Calculated properties

formula  space group  system  method  remark  result
excess carbon atom in a-W2C  -  mean across supercells, quantum tunneling not included  r2SCAN + harmonic transition-state theory  not checked against measurements; an unconverged hop may be higher; mostly host atoms move at a saddle, so the prefactor is poor; exchange with the host's own atoms wasn't searched, and may be easier; for H in metallic glasses such barriers are mostly above the measured ones; a learned potential made the glass; may be off by several orders of magnitude  log10 diffusivity (m²/s, 25 °C) -49.2; log10 diffusivity (m²/s, 100 °C) -40.6; log10 diffusivity (m²/s, 400 °C) -25.4
Ti5Si3  P63/mcm  Ar(i) migration, slowest diffusion direction, parallel to the (001) plane  PBEsol + harmonic transition-state theory on rescaled r2SCAN geometries and vibrations  not checked against measurements; one saddle of the network is mostly a move of host atoms, with an assumed prefactor  log₁₀ D (D in m²/s) at 100 °C -83.9; log₁₀ D (D in m²/s) at 400 °C -48.9; log₁₀ D (D in m²/s) at 800 °C -32.7; diffusion E_a (local Arrhenius slope, 400 °C) 5.82 eV; log10 D_0 (D_0 in m²/s, T = 400 °C) -5.4
MoN  Pnma  B(i) migration, B replacing N at rest, the N atom expelled, D along [100] (slowest direction)  r2SCAN + harmonic transition-state theory  not checked against measurements; most of the impurity would be trapped at vacancies, so a measured diffusivity would be lower  log₁₀ D (D in m²/s) at 100 °C -35.1; log₁₀ D (D in m²/s) at 400 °C -22.4; log₁₀ D (D in m²/s) at 800 °C -16.6; diffusion E_a (local Arrhenius slope, 400 °C) 2.10 eV; log10 D_0 (D_0 in m²/s, T = 400 °C) -6.7
NbN  P-6m2  Cl(i) migration, ground state Cl_N with the N atom pushed out, slow direction lying in (001)  r2SCAN + harmonic transition-state theory  not checked against measurements; the small cell strains the interstitial, raising its energy; the small cell strains the saddle, raising its energy; a lower path may have been missed; most of the impurity would be trapped at vacancies, so a measured diffusivity would be lower; reaching this path from the most stable site may cost more  log₁₀ D (D in m²/s) at 100 °C -63.5; log₁₀ D (D in m²/s) at 400 °C -38.1; log₁₀ D (D in m²/s) at 800 °C -26.4; diffusion E_a (local Arrhenius slope, 400 °C) 4.21 eV; log10 D_0 (D_0 in m²/s, T = 400 °C) -6.6
WC  P-6m2  F(i) migration, kick-out path with F replacing lattice C, fastest axis [001]  PBEsol + harmonic transition-state theory on rescaled r2SCAN geometries and vibrations  not checked against measurements; a lower path may have been missed; most of the impurity would be trapped at vacancies, so a measured diffusivity would be lower  log₁₀ D (D in m²/s) at 100 °C -50.4; log₁₀ D (D in m²/s) at 400 °C -30.3; log₁₀ D (D in m²/s) at 800 °C -21.0; diffusion E_a (local Arrhenius slope, 400 °C) 3.33 eV; log10 D_0 (D_0 in m²/s, T = 400 °C) -5.4
Ti2CN  I41/amd  Cl migration by the interstitial mechanism, at rest Cl takes a site of C and pushes that atom out, in the slowest direction, within the (001) plane  RPBE + harmonic transition-state theory on rescaled r2SCAN geometries and vibrations  not checked against measurements; the lowest interstitial has a host atom off its site, which may take a high barrier to reach; in the undisturbed crystal it would dissolve less, bind to vacancies much more strongly and perhaps move faster; the small cell strains the interstitial, raising its energy; the small cell strains the saddle, raising its energy; a lower path may have been missed; most of the impurity would be trapped at vacancies, so a measured diffusivity would be lower; reaching this path from the most stable site may cost more  log₁₀ D (D in m²/s) at 100 °C -63.6; log₁₀ D (D in m²/s) at 400 °C -38.6; log₁₀ D (D in m²/s) at 800 °C -27.1; diffusion E_a (local Arrhenius slope, 400 °C) 4.15 eV; log10 D_0 (D_0 in m²/s, T = 400 °C) -7.6
TaN  P-62m  B(i) migration, ground state B_N with the N atom pushed out, slow direction lying in (001)  RPBE + harmonic transition-state theory on rescaled r2SCAN geometries and vibrations  not checked against measurements; one saddle of the network is mostly a move of host atoms, with an assumed prefactor; most of the impurity would be trapped at vacancies, so a measured diffusivity would be lower  log₁₀ D (D in m²/s) at 100 °C -49.4; log₁₀ D (D in m²/s) at 400 °C -30.4; log₁₀ D (D in m²/s) at 800 °C -21.7; diffusion E_a (local Arrhenius slope, 400 °C) 3.14 eV; log10 D_0 (D_0 in m²/s, T = 400 °C) -6.9
IrSi  Pnma  S(i) migration, migrating sulfur ejects and replaces a lattice silicon atom, in the [010] direction, where transport is slowest  r2SCAN+rVV10 + harmonic transition-state theory on rescaled r2SCAN geometries and vibrations  not checked against measurements; one saddle of the network is mostly a move of host atoms, with an assumed prefactor; most of the impurity would be trapped at vacancies, so a measured diffusivity would be lower  log₁₀ D (D in m²/s) at 100 °C -31.2; log₁₀ D (D in m²/s) at 400 °C -20.2; log₁₀ D (D in m²/s) at 800 °C -15.1; diffusion E_a (local Arrhenius slope, 400 °C) 1.83 eV; log10 D_0 (D_0 in m²/s, T = 400 °C) -6.5
TiAl  P4/mmm  Cl(i) migration, slowest diffusion direction, parallel to the (001) plane  r2SCAN+rVV10 + harmonic transition-state theory on rescaled r2SCAN geometries and vibrations  not checked against measurements; run without spin, though r2SCAN would give the crystal moments; most of the impurity would be trapped at vacancies, so a measured diffusivity would be lower  log₁₀ D (D in m²/s) at 100 °C -29.1; log₁₀ D (D in m²/s) at 400 °C -18.8; log₁₀ D (D in m²/s) at 800 °C -14.0; diffusion E_a (local Arrhenius slope, 400 °C) 1.72 eV; log10 D_0 (D_0 in m²/s, T = 400 °C) -5.9
MoP  P-6m2  O(i) migration, along the slowest axis, only weakly anisotropic  PBEsol + harmonic transition-state theory on rescaled r2SCAN geometries and vibrations  not checked against measurements  log₁₀ D (D in m²/s) at 100 °C -36.1; log₁₀ D (D in m²/s) at 400 °C -22.5; log₁₀ D (D in m²/s) at 800 °C -16.2; diffusion E_a (local Arrhenius slope, 400 °C) 2.25 eV; log10 D_0 (D_0 in m²/s, T = 400 °C) -5.6
RuSi  Pm-3m  I(i) migration, resting state: I_Si + kicked-out Si  PBEsol + harmonic transition-state theory on rescaled r2SCAN geometries and vibrations  not checked against measurements; the small cell strains the interstitial, raising its energy; the small cell strains the saddle, raising its energy; one saddle of the network is mostly a move of host atoms, with an assumed prefactor; most of the impurity would be trapped at vacancies, so a measured diffusivity would be lower  log₁₀ D (D in m²/s) at 100 °C -33.1; log₁₀ D (D in m²/s) at 400 °C -21.8; log₁₀ D (D in m²/s) at 800 °C -16.5; diffusion E_a (local Arrhenius slope, 400 °C) 1.88 eV; log10 D_0 (D_0 in m²/s, T = 400 °C) -7.7
Pt  Fm-3m  S migration by the interstitial mechanism  r2SCAN+rVV10 + harmonic transition-state theory on rescaled r2SCAN geometries and vibrations  not checked against measurements; run without spin, though r2SCAN would give the crystal moments; the small cell strains the interstitial, raising its energy; the small cell strains the saddle, raising its energy; most of the impurity would be trapped at vacancies, so a measured diffusivity would be lower  log₁₀ D (D in m²/s) at 100 °C -19.2; log₁₀ D (D in m²/s) at 400 °C -13.5; log₁₀ D (D in m²/s) at 800 °C -10.9; diffusion E_a (local Arrhenius slope, 400 °C) 0.95 eV; log10 D_0 (D_0 in m²/s, T = 400 °C) -6.4
WN  Pm-3m  Ar migration by the interstitial mechanism, at rest Ar takes a site of N and pushes that atom out  r2SCAN + harmonic transition-state theory  not checked against measurements; the lowest interstitial has a host atom off its site, which may take a high barrier to reach; in the undisturbed crystal it would dissolve less, bind to vacancies much more strongly and perhaps move faster; the small cell strains the interstitial, raising its energy; one saddle of the network is mostly a move of host atoms, with an assumed prefactor; a lower path may have been missed; most of the impurity would be trapped at vacancies, so a measured diffusivity would be lower; reaching this path from the most stable site may cost more  log₁₀ D (D in m²/s) at 100 °C -60.2; log₁₀ D (D in m²/s) at 400 °C -36.8; log₁₀ D (D in m²/s) at 800 °C -26.0; diffusion E_a (local Arrhenius slope, 400 °C) 3.89 eV; log10 D_0 (D_0 in m²/s, T = 400 °C) -7.7